Cr substituting for Hf at the 180° domain wall on (010) in ferroelectric orthorhombic (Pca2_1) Hf0.5Zr0.5O2, opposite sign of tetragonal distortion in the two domains, no polar-layer offset, local Pbca structure, cations layered along [001], defect of charge -1 at fractional coordinates (0, 0, 0) of the paraelectric parent, wall area 53 Å² per defect by PBEsol on r²SCAN+rVV10 geometries (remark: not checked against measurements; uncorrected for its images' field, which can attract the wall) => binding energy to the wall (positive if they attract) 0.011 eV, size of its energy difference between the two domains 0.000 eV
N substituting for O at the 180° domain wall on (010) in ferroelectric orthorhombic (Pca2_1) ZrO2, wall without tetragonal-mode reversal or polar-layer shift, one q = -1 defect per 54 Å² of wall, located at (0.25, 0.75, 0.25) in the non-polar parent cell, 3-fold O site by PBEsol on r²SCAN+rVV10 geometries (remark: not checked against measurements; the wall slides freely from some places; uncorrected for its images' field, which can attract the wall) => binding energy to the wall (positive if they attract) 0.381 eV
B in place of Ga at the 180° domain wall on (11-20) in wurtzite GaN, the armchair inversion boundary, charge 0, one defect per 114 Å² of wall by r²SCAN+rVV10 (remark: not checked against measurements) => binding energy to the wall (positive if they attract) 0.256 eV, size of its energy difference between the two domains 0.000 eV
Al-doped Pca21 HfO2 (Al_Hf + V_O pair at a head-to-tail 90° DW, wall plane (011)), a twin that exchanges b and c, by the operation (a,c,b), charge +1, defect at (0.5, 0, 0.5) and (0.25, -0.25, 0.75) of the non-polar parent's cell, 3-fold O site, one defect per 74 Å² of wall by PBEsol on r²SCAN+rVV10 geometries (remark: not checked against measurements; the periodic cell distorts the wall's potential step; the wall slides freely from some places; uncorrected for its images' field, which can attract the wall) => binding energy to the wall (positive if they attract) 0.436 eV
Al in place of Zr paired with a vacancy of O at the 180° domain wall on (010) in polar orthorhombic (Pca21) ZrO2, with the tetragonal pattern reversed and the polar layers in register, which is locally Pbca, charge +1, defect at (0, 0, 0) and (-0.25, -0.25, -0.25) of the non-polar parent's cell, 3-fold O site, one defect per 54 Å² of wall by r²SCAN+rVV10 (remark: not checked against measurements; the defect partly reverses its neighbours; the defect changes its form as the wall passes; a layer can be half reversed, so the wall's places are only nominal; a lower form, in which an atom hops or much of the host moves, isn't counted; uncorrected for its images' field, which can attract the wall) => binding energy to the wall (positive if they attract) -0.083 eV
a vacancy of O at the 180° domain wall on (100) in polar orthorhombic (Pca21) ZrO2, with the tetragonal pattern reversed and the polar layers in register, charge 0, defect at (0.25, 0.25, 0.25) of the non-polar parent's cell, 4-fold O site, one defect per 51 Å² of wall by r²SCAN+rVV10 (remark: not checked against measurements) => binding energy to the wall (positive if they attract) 0.108 eV, size of its energy difference between the two domains 0.004 eV
Ta in place of Hf paired with N in place of O at the 180° domain wall on (100) in polar orthorhombic (Pca21) HfO2, opposite tetragonal pattern on the two sides of the wall, polar layers matched, in the 0 charge state, at (0, 0, 0) plus (0.25, -0.25, 0.25) of the non-polar parent cell, 3-fold O position, 51 Å² wall area per defect by PBEsol on r²SCAN+rVV10 geometries (remark: not checked against measurements; the wall slides freely from some places) => binding energy to the wall (positive if they attract) 0.089 eV
Zn_Ga substitutional defect at the 180° DW on (21-30) in wz-GaN, IDB* structure, kink-kink separation 2.5 cells, kink-mediated wall motion using the existing kinks, defect charge state q = -1, areal density 1/(87 Å²) on the wall by r²SCAN+rVV10 (remark: not checked against measurements; uncorrected for its images' field, which can attract the wall) => binding energy to the wall (positive if they attract) 0.051 eV, size of its energy difference between the two domains 0.000 eV
Ca_Zn substitutional defect at the 180° DW on (21-30) in wz-ZnO, IDB* structure, kink-kink separation 2.5 cells, kink-mediated wall motion using the existing kinks, defect charge state q = 0, areal density 1/(89 Å²) on the wall by r²SCAN on r²SCAN+rVV10 geometries (remark: not checked against measurements) => binding energy to the wall (positive if they attract) 0.090 eV, size of its energy difference between the two domains 0.000 eV